According to r²SCAN+rVV10, a sheet of ZrSnS2Se2 (-1% biaxial strain in its plane) (remark: doubtful) has an ionization potential (IP) of 6.36 eV.